First-principles data

The (010) surface of Sr2Ni2Sn2N (C2/m) (8.3 Å film) was studied in r²SCAN, where its mean nearest-neighbor separation equals 2.218 angstrom, its distance between the top and bottom atomic planes of the slab equals 6.522 angstrom and its smallest interatomic separation equals 1.698 angstrom.
Within PBEsol, a (100)-oriented surface of Ga2BAs2Sb (Imm2) (9.7 Å thick) is found to have a surface formation energy of 0.7 J m⁻².
RhPdZnGa (P4mm) was studied in r²SCAN, where its density of electronic states g(E) within roughly 0.4 eV on either side of the Fermi level equals 0.323 states/eV per atom.
potassium thallium chloride (KTlCl2) (Fm-3m) was studied in HSE06, where its lattice parameter a equals 7.708 angstrom, its density equals 4.559 g/cm^3, its mean nearest-neighbor separation equals 3.338 angstrom and its smallest interatomic separation equals 3.338 angstrom.
Within PBEsol, an Ag-on-In substitution (Ag_In) in Ca-Zn-In compound Ca2Zn3In (Cm) (on 1 of 4 sublattice sites) is found to have a substitutional energy of 0.4 eV.
Within r²SCAN, hafnium niobium platinum germanide (HfNb3Pt4Ge4) (Pm) is found to have a volume per atom of 16 Å^3/atom.
Within r2SCAN+D3(BJ)-ATM, W substituting for Ag in AgBC4N4 (P-43m) (1 in 4) is found to have a total spin magnetic moment of the cell of 1 μ_B and a largest on-site spin moment of 0.142 μ_B.
Within MS2, Sn5Si3C4Ge4 (Cm) is found to have a density of electronic states g(E) within roughly 0.4 eV on either side of the Fermi level of 0.070 states/eV per atom.
Within PBEsol, the La-Ru-Al-Ga compound La4Ru4AlGa (C2) is found to have an incompressibility of 96 GPa.
A (100)-oriented surface of HgS (mercury(II) sulfide) (Pmn2_1) (15.3 Å thick) was studied in MVS, where its conduction band minimum below the vacuum level equals 4.4 eV.
the Ag-Al compound Ag3Al (C2/c) was studied in PBEsol, where its density of electronic states g(E) within roughly 0.4 eV on either side of the Fermi level equals 0.284 states/eV per atom.
gold indium lead antimonide (Au4InPbSb2) (Fmmm) was studied in r²SCAN, where its lattice parameter a equals 8.024 angstrom, its b lattice parameter equals 8.193 angstrom, its lattice parameter c equals 11.52 angstrom, its density equals 11.87 g/cm^3, its mean nearest-neighbor separation equals 2.848 angstrom and its mean bond length at the Pb site for 6-fold coordination equals 2.893 angstrom.
Within DD-RSH-CAM, barium hafnium oxide (Ba6HfO8) (Fm-3m) is found to have a calculated widest DOS gap near the Fermi level E_F of 5.005 eV and a calculated energy separation between the highest filled and lowest empty states of 5.005 eV.
Within r²SCAN, a (100)-oriented surface of Sr-Ag-Zn-In compound SrAgZn2In (Imm2) (4.3 Å thick) is found to have a surface formation energy of 0.8 J m⁻².
Within PBEsol, potassium sodium zinc fluoride (K2NaZnF6) (Fm-3m) (remark: without LO-TO splitting) is found to have an ω_max(Γ) of 470 1/cm.
Within HSE06, a (110)-oriented surface of Y-Sc-Al compound Y3ScAl4 (P4/mmm) (4.9 Å thick) is found to have a workfunction of 3.1 eV.